DFT results

Formula, Case, Method, Remark, Result
"O-site vacancy in amorphous quaternary In–Ga–Zn–O, In:Ga:Zn = 5:1:6", "162-atom supercell, sample 7", HISS, a learned potential made the glass; not checked against measurements; corrected for the glass's own relaxation, "energy of the conduction band minimum relative to the (+2/0) transition level, between each charge state's most favourable site -0.21 eV"
an O vacancy in amorphous In-Ga oxide (In:Ga = 1:5), 180-atom sample no. 2, hybrid DFT (HSE06), a learned potential made the glass; not checked against measurements; the RPA puts such levels lower in energy, "energy of the conduction band minimum relative to the (+2/0) transition level, between each charge state's most favourable site 0.10 eV"
(O2)_i in a-InGaO (In:Ga = 1:1), "site next to a void, relaxing at q = 0 to triplet O2 with no O–metal bonds", DD-PBE0, "a learned potential made the glass; not checked against measurements, and a related check on crystals missed; one site in one model", Ec − ε(-2/0) 1.19 eV; Ec − ε(-1/0) 1.32 eV; Ec − ε(-2/-1) 1.06 eV
N_O defect in a-In-Zn-O (In/Zn = 1/1), "at the oxygen position bound to zinc at 1.92, 1.96 and 2.04 Å and to indium at 2.21 Å before defect formation", DFT (r2SCAN), "a learned potential made the glass; not checked against measurements, and a related check on crystals missed; the RPA puts such levels lower in energy; one site in one model; includes a lasting rearrangement of the glass; in a larger cell the conduction band may take its electrons", Ec − ε(-1/+1) 0.03 eV
"fluorine incorporated in place of oxygen in an amorphous oxide of In, Ga and Zn in the atomic ratio 1:3:2", "at the oxygen position bound to gallium at 1.86, 1.87 and 2.19 Å and to indium at 2.30 Å before defect formation", DFT (r2SCAN), "a learned potential made the glass; not checked against measurements; one site in one model; the ion has left its site, so it's more like an interstitial near a neutral vacancy", Ec − ε(-1/+1) -0.44 eV
"nitrogen incorporated in place of oxygen in an amorphous oxide of In, Ga and Zn in the atomic ratio 2:2:1", "where the host O had bonds of 1.84 Å to Ga, 2.02 Å to Zn and 2.09 Å to In", DD-PBE0, "a learned potential made the glass; not checked against measurements, and a related check on crystals missed; one site in one model", Ec − ε(-1/+1) 1.04 eV; ε(-1/+1) − Ev 2.40 eV
N on O's site in amorphous In-Zn oxide (In:Zn = 1:3), "at an O site originally bonded to Zn at 1.99 Å, Zn at 2.02 Å, In at 2.13 Å, In at 2.30 Å", DFT (r2SCAN), "a learned potential made the glass; not checked against measurements, and a related check on crystals missed; a single hole may be bound too weakly; one site in one model; the holes would rather be in the valence band", Ec − ε(0/+1) 1.18 eV; ε(0/+1) − Ev -0.17 eV
interstitial O in amorphous In-Ga-Zn oxide (In:Ga:Zn = 4:1:1), "at a site where it rests at charge 0 as a peroxide ion, with O bonded to Zn at 2.04 Å, In at 2.20 Å, In at 2.46 Å, and O bonded to In at 2.10 Å, In at 2.35 Å", HSE06 (relaxed in HSE06), "a learned potential made the glass; not checked against measurements, and a related check on crystals missed; the RPA puts such levels lower in energy; one site in one model", Ec − ε(-2/0) 0.78 eV
fluorine substituting for oxygen in amorphous In2O3, "O site, first coordination shell in the undefected structure: 3 In at 2.04, 2.05, 2.10 Å", DFT (r2SCAN), "a learned potential made the glass; not checked against measurements; one site in one model; may include the glass's own relaxation; in a larger cell the conduction band may take its electrons; the ion has left its site, so it's more like an interstitial near a neutral vacancy", Ec − ε(-1/+1) -0.73 eV
interstitial hydrogen in amorphous InGaZnO4, "168-atom supercell, sample 6", DD-PBE0, a learned potential made the glass; not checked against measurements, "(+1/-1) transition level below the conduction band minimum (most stable site for each charge state, hydride only for charge -1) -0.55 eV; energy of the conduction band minimum relative to the (+1/-1) transition level, between each charge state's most favourable site -0.39 eV"
oxygen vacancy in amorphous Ga–Zn–O (Ga:Zn = 5:1), "174-atom supercell, sample 8", hybrid DFT (HSE06), a learned potential made the glass; not checked against measurements; the RPA puts such levels lower in energy, "energy of the conduction band minimum relative to the (+2/0) transition level, between each charge state's most favourable site 0.19 eV"
a-In-Zn-O (In:Zn = 5:1) containing an O_i defect, average over sites, DD-PBE0, "a learned potential made the glass; not checked against measurements, and a related check on crystals missed", Ec − ε(-2/0) 0.70 eV; ε(-2/0) − Ev 1.80 eV
interstitial oxygen in amorphous Ga2O3, "where at net charge 0 the defect is a peroxide dumbbell, its two O ends bound to Ga at 1.92/2.08 Å and 1.89/2.10 Å respectively", HSE06 (relaxed in HSE06), "a learned potential made the glass; not checked against measurements, and a related check on crystals missed; one site in one model; includes a lasting rearrangement of the glass", Ec − ε(-2/-1) 1.96 eV; ε(-2/0) − Ev 2.01 eV; ε(-2/-1) − Ev 1.75 eV
"O-site vacancy in amorphous quaternary In–Ga–Zn–O, In:Ga:Zn = 1:1:4", "156-atom supercell, sample 4", HSE06 (relaxed in HSE06), a learned potential made the glass; not checked against measurements; the RPA puts such levels lower in energy; corrected for the glass's own relaxation, "energy of the conduction band minimum relative to the (+2/0) transition level, between each charge state's most favourable site -0.02 eV"
F on O's site in amorphous Ga-Zn oxide (Ga:Zn = 1:5), "at an O site originally bonded to Ga at 1.81 Å, Zn at 1.86 Å, Zn at 1.92 Å", HSE06 (relaxed in HSE06), "a learned potential made the glass; not checked against measurements; one site in one model; the ion has left its site, so it's more like an interstitial near a neutral vacancy", Ec − ε(-1/+1) -0.27 eV
Cl on O's site in amorphous In-Zn oxide (In:Zn = 2:1), "at an O site originally bonded to Zn at 2.07 Å, Zn at 2.10 Å, In at 2.17 Å, In at 2.32 Å", HSE06 (relaxed in HSE06), a learned potential made the glass; not checked against measurements; one site in one model; includes a lasting rearrangement of the glass, Ec − ε(-1/+1) -1.58 eV
"fluorine incorporated in place of oxygen in an amorphous oxide of In, Ga and Zn in the atomic ratio 10:1:1", "on O site, pre-defect bond distances 1.86 Å to Ga and 2.18/2.24/2.28 Å to In", DFT (r2SCAN), a learned potential made the glass; not checked against measurements; one site in one model; includes a lasting rearrangement of the glass; in a larger cell the conduction band may take its electrons, Ec − ε(-1/+1) -1.04 eV
Cl_O defect in a-In-Zn-O (In/Zn = 1/5), "at the oxygen position bound to zinc at 1.96, 1.98 and 2.00 Å and to indium at 2.23 Å before defect formation", HSE06 (relaxed in HSE06), a learned potential made the glass; not checked against measurements; one site in one model; includes a lasting rearrangement of the glass, Ec − ε(-1/+1) -1.57 eV
an interstitial O2 molecule in amorphous In-Ga-Zn oxide (In:Ga:Zn = 2:1:3), "at a site beside a void where it rests at charge 0 as a triplet O2 molecule, with O bonded to no metal, and O bonded to no metal", DFT (r2SCAN), "a learned potential made the glass; not checked against measurements, and a related check on crystals missed; one site in one model; in a larger cell the conduction band may take its electrons", Ec − ε(-1/0) -0.05 eV; Ec − ε(-2/-1) 0.41 eV
"fluorine incorporated in place of oxygen in an amorphous oxide of In, Ga and Zn in the atomic ratio 3:1:2", "oxygen site, original nearest neighbors: Ga 1.90 Å, In 2.04 Å, In 2.20 Å", hybrid DFT (HSE06), a learned potential made the glass; not checked against measurements; one site in one model, Ec − ε(-1/+1) -0.92 eV
N on O's site in amorphous In-Ga oxide (In:Ga = 1:2), mean over sites, DD-PBE0, "a learned potential made the glass; not checked against measurements, and a related check on crystals missed; a single hole may be bound too weakly", Ec − ε(0/+1) 1.41 eV; Ec − ε(-1/0) 1.57 eV; ε(0/+1) − Ev 2.54 eV; ε(-1/0) − Ev 2.38 eV
"nitrogen incorporated in place of oxygen in an amorphous oxide of In, Ga and Zn in the atomic ratio 2:1:1", "mean across 3 sites, local environment of the replaced O: 2 × In + 2 × Zn", hybrid DFT (HSE06), "a learned potential made the glass; not checked against measurements, and a related check on crystals missed; a single hole may be bound too weakly", Ec − ε(-1/0) 0.93 eV; ε(-1/0) − Ev 1.41 eV
a-In-Ga-Zn-O (In:Ga:Zn = 1:3:6) containing an O_i defect, "site with a peroxide configuration at q = 0, O–Ga and O–Zn bonds of 1.88 and 2.04 Å on one O and 1.99 and 2.00 Å on the other, respectively", HSE06 (relaxed in HSE06), "a learned potential made the glass; not checked against measurements, and a related check on crystals missed; one site in one model; a lower form of another sort isn't counted", Ec − ε(-1/0) 0.58 eV; Ec − ε(-2/-1) 1.66 eV; ε(-1/0) − Ev 2.09 eV; ε(-2/-1) − Ev 1.01 eV
an interstitial O2 molecule in amorphous In-Ga-Zn oxide (In:Ga:Zn = 4:2:3), "at a site beside a void where it rests at charge -1 as a superoxide ion, with O bonded to Zn at 2.10 Å, Zn at 2.17 Å, and O bonded to Zn at 2.05 Å, Zn at 2.48 Å", HSE06 (relaxed in HSE06), "a learned potential made the glass; not checked against measurements, and a related check on crystals missed; one site in one model; includes a lasting rearrangement of the glass", Ec − ε(-2/-1) 0.27 eV
(O2)_i in a-GaZnO (Ga:Zn = 1:2), "site next to a void, relaxing at q = 0 to triplet O2 with no O–metal bonds", hybrid DFT (HSE06), "a learned potential made the glass; not checked against measurements, and a related check on crystals missed; one site in one model", Ec − ε(-1/0) 0.62 eV
"nitrogen incorporated in place of oxygen in an amorphous oxide of In, Ga and Zn in the atomic ratio 3:1:1", "on O site, pre-defect bond distances 2.00 Å to Ga and 2.19/2.32/2.34 Å to In", DD-PBE0, "a learned potential made the glass; not checked against measurements, and a related check on crystals missed; a single hole may be bound too weakly; one site in one model", Ec − ε(0/+1) 1.02 eV; Ec − ε(-1/0) 1.22 eV; ε(0/+1) − Ev 2.15 eV; ε(-1/0) − Ev 1.95 eV
Cl_O defect in a-Ga-Zn-O (Ga/Zn = 1/1), "O site, originally CN = 4 with r(Ga–O) = 1.92, 1.96 Å and r(Zn–O) = 2.00, 2.21 Å", HISS, "a learned potential made the glass; not checked against measurements; one site in one model; the ion has left its site, so it's more like an interstitial near a neutral vacancy; includes a lasting rearrangement of the glass", Ec − ε(-1/+1) 0.15 eV
an interstitial O2 molecule in amorphous In-Zn oxide (In:Zn = 1:2), "at a site beside a void where it rests at charge -1 as a superoxide ion, with O bonded to Zn at 2.08 Å, Zn at 2.15 Å, Zn at 2.49 Å, and O bonded to In at 2.22 Å, In at 2.47 Å", HSE06 (relaxed in HSE06), "a learned potential made the glass; not checked against measurements, and a related check on crystals missed; one site in one model; includes a lasting rearrangement of the glass", Ec − ε(-2/-1) 0.47 eV
a-In-Ga-O (In:Ga = 2:1) containing an O_i defect, "at a site where it rests at charge 0 as a peroxide ion, with O bonded to Ga at 2.03 Å, In at 2.17 Å, In at 2.58 Å, and O bonded to Ga at 2.13 Å, In at 2.23 Å", HSE06 (relaxed in HSE06), "a learned potential made the glass; not checked against measurements, and a related check on crystals missed; one site in one model", Ec − ε(-1/0) -0.22 eV; Ec − ε(-2/-1) 1.22 eV; ε(-2/0) − Ev 2.05 eV; ε(-1/0) − Ev 2.77 eV; ε(-2/-1) − Ev 1.33 eV
"hydrogen-occupied oxygen vacancy (one H) in a-In-Ga-Zn-O, metal atomic ratio In:Ga:Zn = 1:1:2", mean over 6 sites with 1 In + 1 Ga + 2 Zn around the site, hybrid DFT (HSE06), "a learned potential made the glass; not checked against measurements; the RPA puts such levels lower in energy; some of its traps are shallow in r2SCAN, and may ionise in a larger cell", Ec − ε(-1/+1) -0.54 eV; EC − ε(+1/-1) after any downhill hop in each charge state -0.73 eV
interstitial O2 molecule in a-InGaZnO of composition In:Ga:Zn = 2:3:1, "cavity-adjacent site, triplet η¹-O2 on In when q = 0, r(In–O) = 2.53 Å, terminal O not metal-coordinated", HSE06 (relaxed in HSE06), "a learned potential made the glass; not checked against measurements, and a related check on crystals missed; one site in one model", Ec − ε(-2/0) 0.84 eV; Ec − ε(-1/0) 0.99 eV; Ec − ε(-2/-1) 0.69 eV
"fluorine incorporated in place of oxygen in an amorphous oxide of In, Ga and Zn in the atomic ratio 1:2:1", "where the host O had bonds of 1.83 Å to Ga, 2.06 Å to In and 2.19 Å to Zn", hybrid DFT (HSE06), a learned potential made the glass; not checked against measurements; one site in one model; may include the glass's own relaxation; includes a lasting rearrangement of the glass, Ec − ε(-1/+1) -0.68 eV